Calculations on a neutral Y-on-La antisite in La6YS8 (I4/mmm) (30-atom cell) with DFT-LDA yield a density of states within about 0.4 eV of the Fermi level of 0.413 states/eV per atom. With GAM, we obtain for the (11-20) surface of CdSnO3 (R3c) (11.1 Å film) an ionization energy of 6.35 eV. With r2SCAN+rVV10, we obtain for substitutional Fe on the Cr site in monoclinic HfCrCN (Cm, No. 8) (1 in 8) (remark: doubtful: the moment doesn't fit the electron count, so bands are partly filled on this k-mesh) a theoretical gap between filled and empty levels of 0.000 eV. Calculations on P substituting for O (site 4 of 11) in Bi4Ta2O11 (P-1) (1 in 22) with DFT-LDA (remark: doubtful: it includes the strain energy of another functional's geometry) yield a substitution energy of 5.90 eV. With r2SCAN+D3(BJ), we obtain for a neutral Ag vacancy in monoclinic AgLaBaS₃ (C2/m, No. 12) (36-atom cell, from the pure elements) a defect formation energy of 1.06 eV. With r2SCAN meta-GGA, we obtain for Mn7InN2 (P4/mmm) a lattice constant a of 4.011 Å and a lattice constant c of 8.025 Å. With r2SCAN meta-GGA, we obtain for rhombohedral VLiSe₂ (R3m, No. 160) a lattice constant a of 3.419 Å and a lattice constant c of 20.10 Å. Calculations on the (010) surface of InTeS (P21/c) (10.4 Å film) with HSE06 hybrid DFT yield an electron affinity of 4.39 eV. With PET-MAD-S 1.6 (machine-learned potential), we obtain for tetragonal BiMgBaF (P4/nmm, No. 129) a volume of 27.0 Å³/atom. Calculations on the (112̄0) surface of trigonal Ga₂In₂AsSb₃ (P3m1, No. 156) (4.4 Å film) with r2SCAN meta-GGA yield a surface energy of 0.33 J/m2. With r2SCAN+D3(BJ), we obtain for the (100) surface of Rb2NbO3F (I4mm) (8.0 Å film) a surface energy of 0.66 J/m2. With r2SCAN meta-GGA, we obtain for tetragonal Ru₂ZrGe₂ (I4/mmm, No. 139) a density of 8.775 g/cm³, a mean distance to the nearest neighbour of 2.552 Å, a lattice constant a of 4.161 Å, a lattice constant c of 9.589 Å and a mean distance from Ge to its 5 nearest neighbours of 2.400 Å.